{"compound": "NbMoCN", "space_group": "P3m1", "method": "PET-OMat-S (machine-learned potential)", "ΔH_f [eV/atom]": -0.43}